Computed values

crystal; space group; case; theory; remark; E_f [eV]
InGa7As8; Pm; neutral In-on-Ga antisite (site 2 of 7), 32-atom cell, from the pure elements; r2SCAN meta-GGA; -; 0.25
Sc2MnS4; Fd-3m; neutral Mn-on-Sc antisite, 28-atom cell, from the pure elements; r²SCAN+rVV10; not the ground state; 3.70
CoNiW2P4; P-3m1; neutral W vacancy, 32-atom cell, from the pure elements; DFT-LDA; doubtful: it includes the strain energy of another functional's geometry; 2.86
Br6Ca2Hg; #12; neutral mercury-on-calcium antisite, 27-atom host supercell, chemical potentials taken from the elemental phases; MACE-MPA-0+D3(BJ) (machine-learned potential); -; 5.00
LiLuTe2; #164; neutral missing lithium atom, 36-atom host supercell, chemical potentials taken from the elemental phases; r²SCAN+rVV10; -; 2.31
B5Fe12Si; #71; neutral missing iron atom (14-fold site), 36-atom host supercell, chemical potentials taken from the elemental phases; HSE06 hybrid DFT; doubtful: it includes the strain energy of another functional's geometry; 1.53
Cu3RuZn4; #123; neutral ruthenium-on-zinc antisite, 32-atom host supercell, chemical potentials taken from the elemental phases; DFT (PBEsol); -; 1.01
BaF6GaNa; #149; neutral copper interstitial defect, 27-atom host supercell, chemical potentials taken from the elemental phases; optB88-vdW; doubtful: it includes the strain energy of another functional's geometry; 2.34
Nb2Rh3Zn; #123; neutral missing niobium atom, 24-atom host supercell, chemical potentials taken from the elemental phases; MS0; doubtful: it includes the strain energy of another functional's geometry; 2.39
Ge4Ir3La2Rh; #115; neutral iridium-on-germanium antisite (site 3 of 3), 30-atom host supercell, chemical potentials taken from the elemental phases; r²SCAN-L; doubtful: it includes the strain energy of another functional's geometry; 1.81
Ga3PSb2; #146; neutral missing antimony atom (site 2 of 2), 24-atom host supercell, chemical potentials taken from the elemental phases; r²SCAN+D3(BJ)-ATM; doubtful; 2.26
Si2Ta2W; #127; neutral tantalum-on-tungsten antisite, 30-atom host supercell, chemical potentials taken from the elemental phases; r²SCAN+SOC; -; -0.75
AgCuHgSnTe4; #82; neutral missing mercury atom, 32-atom host supercell, chemical potentials taken from the elemental phases; DFT (PBEsol); doubtful; 1.16
Cu8HfIn3; #156; neutral missing copper atom (site 1 of 4), 36-atom host supercell, chemical potentials taken from the elemental phases; r²SCAN+SOC; doubtful: it includes the strain energy of another functional's geometry; 1.13
As2In6NP3; #8; neutral nitrogen-on-phosphorus antisite (site 2 of 3), 36-atom host supercell, chemical potentials taken from the elemental phases; PET-OMat-S (machine-learned potential); -; 1.27
YCuSi; P4/nmm; neutral Y vacancy, 24-atom cell, from the pure elements; DFT-LDA; doubtful: it includes the strain energy of another functional's geometry; 4.22